Crystal; Method; Interface energy [J/m²]
Ta2B on AlN(0001); r²SCAN; 3.16
platinum/boron phosphide (001) interface; r²SCAN; -0.64
Lu3Si5/gallium arsenide (110) interface; r²SCAN; -0.01
AuPb2 on Ga2AsSb(001); r²SCAN; 0.55
MgB2 on 6H-SiC(000-1); r²SCAN; 0.96
Zr5Ge3/aluminum antimonide (110) interface; r²SCAN; 1.00
TiCu2Al on InAlAs2(001); r²SCAN; 0.80
cadmium/3C-SiC(100) interface; r²SCAN; 1.81
NbO on ZnTe(001); r²SCAN; -0.46
nickel disilicide/silicon(110) interface, with segregated Er; r²SCAN; 0.41
NbRh3/Cd2SeTe(001) interface; r²SCAN; 0.56
MoRh3/F-terminated diamond(100) interface; r²SCAN; -1.48
PdSn/c-BN(110) interface; r²SCAN; 3.76
palladium monogermanide/germanium(111) interface; r²SCAN; 0.93
europium/aluminum nitride (10-10) interface; r²SCAN; 1.30
YRh5 on CdTe(110); r²SCAN; -0.02